First-principles data

## O vacancy with 2 added H atoms near the amorphous HfO2/amorphous InGa3Zn2O8 interface, distance from interface 1 into the amorphous InGa3Zn2O8: 6.3 Å
TASK results
remark: one site in one model; the glass itself may hold the carrier; the passivant doesn't stay bonded at the defect; a nearby site is lower; a lower state of another sort isn't counted; the defect moves or rebonds away from this site; includes a wider rearrangement of the stack; the same calculation in HSE06 missed its lab check
ε(+4/+2) − E_VBM, a-InGa3Zn2O8: 1.76 eV